DFT results

Crystal & Symmetry & System & Method & Electron affinity [eV] \\
\hline
HfWO4 & P21/c & (001) surface, 10.2 Å film & GGA-PBE & 3.60 \\